DFT results

Q: What does r2SCAN on HSE06 geometries give for an O-site vacancy complexed with a Ti dopant on a Hf site (V$_{O}$–Ti$_{Hf}$) in monoclinic HfO$_2$ (charge -1, spin 1/2, on the O site with 3 Hf at a mean 2.08 Å, about C1 symmetry, nucleus: O with 2 Hf at 2.02 to 2.09 Å and 1 Ti at 2.04 Å, 2.04 Å from the atom with the most spin) (remark: in a test radical the isotropic part was over 25% off the all-electron value)?
A: The Fermi contact hyperfine coupling a$_{iso}$ of ¹⁷O is 5.55 MHz and the ¹⁷O dipolar hyperfine coupling T (A∥ = a$_{iso}$ + 2T) is -1.24 MHz.

Task: estimate the PBEsol on HSE06 geometries result for a Pt dopant on a Si site (Pt$_{Si}$) in low quartz (O$_2$Si) (charge 0, spin 1, about C2 symmetry, nucleus: O with 2 Si at 1.61 to 1.62 Å, 4.22 Å from the atom with the most spin, mean of 2 alike).
Answer: Fermi contact hyperfine coupling a$_{iso}$ of ¹⁷O -0.23 MHz, ¹⁷O dipolar hyperfine coupling T (A∥ = a$_{iso}$ + 2T) -1.94 MHz, ¹⁷O quadrupolar coupling constant C$_Q$ -4.52 MHz and spin density integrated over the atom's Voronoi cell 0.022 electrons